Calculations on Cu3Au3As2 [Fmmm] with r2SCAN+D3(BJ) (remark: doubtful: the cell and its end members may not have kept one structure) yield an energy of mixing from Cu3As and Au3As in the Pm-3m structure of -4.853 meV/atom.